With r²SCAN+rVV10, we obtain for the (0 1 0) surface plane of ZrUCsTe₅ [Pmma] (terminated by half a plane of Cs over 2 Te) an E_surf of 0.25 J/m².
Calculations on the (112̄0) surface plane of MgAgF₃ [R3̄c] (terminated by 2 F over F) with r²SCAN yield an E_surf of 0.72 J/m².